1. rhombohedral Tm₂O₃ (thulium oxide) (space group R-3c): r²SCAN bulk modulus 166 GPa [observed: Tm2O3 (Ia-3): bulk modulus = 130 GPa (293 K)]
2. wurtzite AlSb (space group P63mc), carriers: electrons: PBEsol, with the gap widened to HSE06's electronic permittivity with the gap widened to HSE06's 10.4, static permittivity with the gap widened to HSE06's 11.7
3. cubic MoH₂ (molybdenum hydride) (space group Fm-3m), (111) facet: r²SCAN surface energy 1.1 J/m²
4. LiAuAl2 (space group F-43m): r²SCAN formation energy -0.3 eV per atom
5. YbRuSi3 (space group I4mm): r²SCAN formation energy -0.6 eV per atom
6. Cs2Rb2KTlCd2Ga2Se8 (space group P21), temperature: 300: Boltzmann equation in r2SCAN mean lattice thermal conductivity at 300 K by the Boltzmann equation in r2SCAN 0.24 W/(m K), lattice thermal conductivity in its worst direction at 300 K by the Boltzmann equation in r2SCAN 0.18 W/(m K), ratio of the best direction's lattice thermal conductivity to the worst's at 300 K by the Boltzmann equation in r2SCAN 1.75, mean width of the phonons, as a share of their frequency, at 300 K by the Boltzmann equation in r2SCAN 6.90 %, share of the lattice thermal conductivity that is tunnelling between modes at 300 K by the Boltzmann equation in r2SCAN 58.60 %
7. Hf2Si3 (space group Pmmn), (001) surface: r2SCAN+rVV10 surface energy 2.0 J/m²
8. monoclinic MgMo₂O₇ (magnesium molybdenum oxide) (space group P2₁/c): a calculation of effective masses (r2SCAN on HSE06's structure, without spin-orbit coupling) density-of-states mass of the electrons 6.15 mₑ, density-of-states mass of the holes 18.33 mₑ, mean hole mass 14.28 mₑ, electrons' least distance to the next band, among the states near their edge 0.00 eV, electron mass in the lightest direction 1.55 mₑ, electron mass in the heaviest direction 11.62 mₑ
9. monoclinic MgCd₂Te₃ (magnesium cadmium telluride) (space group Cc): DD-r2SCANH with spin-orbit coupling computed band gap 2.3 eV
10. orthorhombic ZnI₂ (zinc iodide) (space group Ibam): HSE06+D3 computed least direct gap 4.11 eV, density 4.93 g/cm³, energy above competing phases 30 meV/atom [observed: ZnI2 (I41/acd): band gap = 4.75 eV, density = 4.7 g/cm³]
11. orthorhombic Fe₅CoB₂ (iron cobalt boride) (space group Amm2), (110) facet: r²SCAN surface energy 2.5 J/m²
12. chalcopyrite In₀.₅Ga₀.₅Sb, (116) facet: r2SCAN+rVV10 surface energy 0.7 J/m²
13. rhombohedral Cu₁₅O₈ (copper oxide) (space group R-3m): r²SCAN shear modulus 7 GPa, Young's modulus 19 GPa
14. tetragonal ScOI (space group I4/m): r2SCAN+rVV10 volume 22 Å³ per atom
15. monoclinic InGa₂Se₃S (space group Cc): r2SCAN+rVV10 formation energy -0.7 eV per atom
16. Ca2Zr7O16 (space group Cm): r²SCAN density 4.92 g/cm³, cohesive energy 7.22 eV/atom